First-principles data

crystal & space group & case & theory & remark & result \\
\hline
As in place of one Co atom 3.8 Å below the Co/Si-terminated CoSi2(110) surface & - & - & rev-vdW-DF2 & this method missed its lab check on pure metals & substitution energy ΔE$_{sub}$ (As source: AsH$_{3}$ gas minus 3/2 H$_{2}$, Co sink: bulk ferromagnetic Co) 1.58 eV \\
Ge & Fd-3m & under a constant hydrostatic pressure of 8 GPa, in tension along [100], other stresses relaxed, stress and strain counted from the hydrostatic state & PBEsol & - & Cauchy stress at 1% tensile strain 1.02 GPa; Cauchy stress at 2.5% tensile strain 2.65 GPa; Cauchy stress at 5% tensile strain 5.42 GPa; Cauchy stress at 7.5% tensile strain 8.21 GPa; Cauchy stress at 10% tensile strain 10.9 GPa; Cauchy stress at 12.5% tensile strain 13.4 GPa \\
CH$_{3}$CH$_{2}$CH$_{2}$ adsorbed on the (110) facet of tetragonal-phase MoSi$_{2}$ terminated by molybdenum and silicon & - & - & r2SCAN+rVV10//rev-vdW-DF2 & the same calculation in rev-vdW-DF2 missed its lab check & ΔE$_{f}$ [CH$_{4}$(g)/H$_{2}$(g) reference] 1.62 eV \\
O-covered TaSi$_{2}$(10-12) surface with Si termination (atomic O adlayer) & - & slab cell with a surface area of 1.53 nm² & rev-vdW-DF2 & the surface itself rearranges; lies above a mixture of thinner and denser layers in rev-vdW-DF2 & Φ at 5.9 adsorbates per nm² 4.90 eV; Bader net charge per adsorbed species (mean) at 5.9/nm² -1.54 e; Φ at 7.9 adsorbates per nm² 4.88 eV; Bader net charge per adsorbed species (mean) at 7.9/nm² -1.53 e; Φ at 9.8 adsorbates per nm² 5.06 eV; Bader net charge per adsorbed species (mean) at 9.8/nm² -1.53 e \\
Ti & P63/mmc & in tension along [10-10], other stresses relaxed & r2SCAN & in r2SCAN the structure is unstable, or nearly so, even before it's strained; run without spin, though a magnetic state lies lower at the highest stress & interatomic distance for the most elongated Ti–Ti neighbor pair under 0% tensile strain 2.936 Å; interatomic distance for the most elongated Ti–Ti neighbor pair under 1% tensile strain 2.955 Å; interatomic distance for the most elongated Ti–Ti neighbor pair under 2.5% tensile strain 2.985 Å; interatomic distance for the most elongated Ti–Ti neighbor pair under 5% tensile strain 3.035 Å; interatomic distance for the most elongated Ti–Ti neighbor pair under 7.5% tensile strain 3.087 Å; interatomic distance for the most elongated Ti–Ti neighbor pair under 10% tensile strain 3.141 Å \\
H-transfer step from adsorbed CH$_{2}$CC to the Ir(211) surface, CH$_{2}$CC* → CHCC* + H* & - & - & harmonic transition-state theory on r2SCAN+rVV10//rev-vdW-DF2 & the same calculation in rev-vdW-DF2 missed its lab check on barriers & log10 of the rate constant of the forward reaction in s⁻¹ at 200 °C 2.9; log10 of the rate constant of the forward reaction in s⁻¹ at 300 °C 4.8; log10 of the rate constant of the forward reaction in s⁻¹ at 400 °C 6.1; log10 of the reverse rate coefficient in s⁻¹ per surface site at 300 °C, for unit coverages of the reacting species 5.2 \\
clean Si(001)-2x1, one Ga in the nearest non-bonded like site of the top layer & - & reaction Si2H6(g) → Si2H5* + H* (dissociative adsorption) at the two atoms of one dimer (bare Si and bare Si), in-plane supercell area 2.36 nm² & transition-state theory on RPBE//r2SCAN+rVV10 & r2SCAN+rVV10 missed its lab check on barriers & log10 of the reaction rate per free site in s⁻¹ from the gas at 1 Torr and 400 °C -1.9; log10 of the reaction rate per free site in s⁻¹ from the gas at 1 Torr and 600 °C -1.2; log10 of the reaction rate per free site in s⁻¹ from the gas at 1 Torr and 800 °C -0.7; log10 of the reaction rate per free site in s⁻¹ from the gas at 1 Torr and 1000 °C -0.3 \\
monoclinic HfO2 & P21/c & F on O's site next to Sn on Hf's site, charge -1, on the O site with 3 Hf at 2.04 to 2.14 Å, atom: F with 2 Hf at 2.05 to 2.19 Å, 1 Sn at 2.38 Å and 2 O at 2.41 to 2.64 Å, part of the defect & HSE06 ΔSCF on r2SCAN geometries & such values missed their lab check, which had only other elements & F 1s core-level binding energy shift relative to substitutional F on the O site in charge state +1 -1.19 eV \\
an O vacancy near the interface of Al2O3 on cation-terminated In0.5Ga0.5As(001) & - & 4.5 Å into the amorphous Al2O3 from interface 2, the lower cation-terminated (001) face of In0.5Ga0.5As against Al2O3, at a site bonded to 3 Al, Fermi level at the VBM of In0.5Ga0.5As, against O2 molecules & HSE06 & one site in one model; a lower structure may be missing; not checked against measurements & E$_{form}$(q = +2) 2.68 eV \\
NiSi(010) (clean surface, Pnma indexing, b = shortest axis) & - & W atom (bonded to O and 4 Cl, and to Si and Ni of the surface) of intact adsorbed WOCl4, surface coverage 0.89 nm⁻² & PBEsol ΔSCF on r2SCAN+rVV10 geometries & not checked against measurements; the thin slab distorts; the surface is metastable, as it has a lower form; at best metastable, as a reacted form is lower; less sure for a transition metal in a compound & shift in tungsten 4f7/2 binding energy, after addition of the substrate's work function before adsorption, from that of tungsten bonded to O and 4 Cl in WOCl$_{4}$ vapour -5.14 eV \\
freestanding ZrO$_{2}$ membrane with (010) faces and 4 cation layers, derived from the centrosymmetric Pbcn polymorph & - & indices based on a 5.0 × 5.6 × 5.2 Å unit cell, bare surfaces & r2SCAN+rVV10 & not checked against measurements; the Pbcn crystal isn't quite a minimum; it may have no barrier to the lower form; only metastable & average Bader charge per cation in cation layer 1 from each surface, both sides averaged 2.56 e; average Bader charge per cation in cation layer 2 from each surface, both sides averaged 2.69 e \\
a-Ga$_{2}$O$_{3}$ & - & O vacancy (charge +1; the missing O was bonded to 3 Ga; nearest metals Ga at 1.5 Å, Ga at 1.8 Å, Ga at 2.3 Å, Ga at 3.2 Å and Ga at 3.3 Å) & r2SCAN & not checked against measurements; a learned potential made the glass; this form is never the stable one in HSE06 & square root of the second central moment of the full EPR spectrum due to In, Ga and H hyperfine interactions 55.1 mT; square root of the second central moment of the full EPR spectrum due to In, Ga and H hyperfine interactions without the nucleus contributing most 30.5 mT; participation ratio (PR) of the spin density as a fraction of a roughly 180-atom cell 0.040 \\
gaseous ReI5 & - & name: rhenium pentaiodide & ωB97M-V//ωB97X-D3(BJ) & not checked against measurements; far from the other functionals & adiabatic electron affinity (EA_a) 4.09 eV \\
wurtzite ZnO & P63mc & F on O's site next to a vacancy of Zn, charge +1, spin 1, about Cs symmetry, nucleus: O with 3 Zn at 2.00 to 2.02 Å, with the most spin, mean of 2 alike & DD-PBE0 on HSE06 geometries & - & ¹⁷O isotropic hyperfine coupling constant -25.5 MHz; ¹⁷O axial hyperfine parameter b with A∥ = a + 2b -61.5 MHz; ¹⁷O quadrupolar coupling constant C$_{Q}$ -12.9 MHz; integrated spin magnetization in the atom's Voronoi volume 0.839 electrons \\
Ca-doped tetragonal (P42/nmc) HfO$_{2}$ with Ca on 3.12% of cation sites and compensating vacancies on 1.56% of O sites & - & lattice-matched to the polar phase's (001) plane under -3% biaxial strain, own minimum-energy orientation, cation disorder from a single Hf$_{31}$CaO$_{63}$ SQS & r2SCAN+rVV10 & - & unit-cell volume per cation site 32.28 Å3; (σ$_{xx}$ + σ$_{yy}$)/2 with z along the plane normal, tensile positive -10.1 GPa \\
Hf(NEtMe)4 adsorbed on Si(100)-(2×1), with one OH and one H on each dimer, and every OH on the same side of the row & - & molecular adsorbate, areal density 0.42 nm⁻² & r2SCAN+rVV10 & at best metastable, as a reacted form is lower in r2SCAN+rVV10 & net QTAIM charge of the adsorbate 0.14 e; vacuum-level change caused by the adsorbate -0.20 eV \\
bare Cu(111) vs. methylated a-SiO$_{2}$ as a SiOCH model (2.8 nm⁻² Si-CH$_{3}$, 1.4 nm⁻² OH) & - & initial uptake of TiBr4 after the inhibitor (dimethylamino)trimethylsilane (100 Pa; a layer with a one-molecule gap in each cell wherever it stays, which leaves SiOCH with none), precursor supplied at 10 Pa & transition-state theory on r2SCAN+rVV10 (no better than guessing on published processes) & this method missed its lab check on sticking probabilities; first steps on ideal surfaces, not a film's selectivity; one patch of a glass that a learned potential made; the limits are for a further step that takes 1 s or no time; the slab may have a lower form; this approach missed its lab check on selectivity; uptake on Cu(111) is rough & lower bound on log10(r$_{uptake}$ on Cu(111) / r$_{uptake}$ on SiOCH) at 400 °C 1.8; lower bound on log10(r$_{uptake}$ on Cu(111) / r$_{uptake}$ on SiOCH) at 550 °C -0.7; log10(uptake rate on Cu(111) / uptake rate on SiOCH) at 400 °C, upper limit 4.1; log10(uptake rate on Cu(111) / uptake rate on SiOCH) at 550 °C, upper limit 4.1 \\
H_i defect in amorphous In-Ga oxide, cation ratio In:Ga = 1:5 & - & realization no. 4 of the 180-atom cell, electron chemical potential at the CBM, atomic reference ½H$_{2}$ & HISS & a learned potential made the glass; not checked against measurements; includes a lasting rearrangement of the glass & energy of formation at the most favourable site as a hydroxyl group with two neighbouring trapped electrons (charge -1) -0.52 eV \\
single Rh atom on freestanding pristine monolayer InSe & - & - & rev-vdW-DF2 on r2SCAN+rVV10 geometries & not checked against measurements; a trap on the path costs more to leave & through-sheet diffusion barrier from where the atom lands 0.48 eV \\
diffusion of the Rh vacancy in bulk CsCl-type RhAl & - & - & PBEsol & not checked against measurements & migration energy 3.57 eV \\
Si(001)–SiO$_{2}$ interface subjected to a biaxial compression of 1.5% & - & O atom (bonded to 3 Si at 1.76 to 1.86 Å; 2.6 Å from the defect's centre; 1.6 Å into the Si from the interface) at interstitial H (charge +1; 0.5 Å into the amorphous SiO2 from the interface) in a stack & r2SCAN ΔSCF on HSE06 geometries & atoms' shifts narrowly missed their lab check; one small model of the interface; includes a wider rearrangement of the stack; a final state kept from drawing electrons into an empty level & change in the same atom's O 1s binding energy on introducing the defect 2.20 eV \\
pair of neutral La and Hf atoms in vacuum & - & pair energy minus the sum of the isolated-atom energies, lowest state found & scalar-relativistic MP2 & not checked against measurements; lacks spin-orbit coupling, which matters here & interatomic potential at 1.1 Å 191.4 eV; interatomic potential at 1.2 Å 124.1 eV; interatomic potential at 1.3 Å 81.16 eV; interatomic potential at 1.4 Å 52.68 eV; interatomic potential at 1.5 Å 33.95 eV; interatomic potential at 1.6 Å 21.32 eV \\
antiphase boundary on (1 1 0) with displacement vector 1/2[1 -1 0] in L12 Al3Li & - & - & PBEsol + Landauer transport & the same calculation in r2SCAN missed its lab check on pure metals' clean boundaries & areal resistance 0.187 fΩ m²; mean probability of electron backscattering at the interface 15.1 %; Landauer conductance per unit cross-sectional area 0.8047 ×10¹⁵ S/m² \\
polar orthorhombic (Pca21) Hf$_{0.5}$Zr$_{0.5}$O$_{2}$ with Sr on 3.12% of the cation sites and compensating vacancies on 1.56% of the O sites & - & fully relaxed, single Zr$_{16}$Hf$_{15}$SrO$_{63}$ SQS & PBEsol & not checked against measurements & unit-cell edge length a 5.253 Å; lattice constant b 5.040 Å; cell parameter c 5.080 Å \\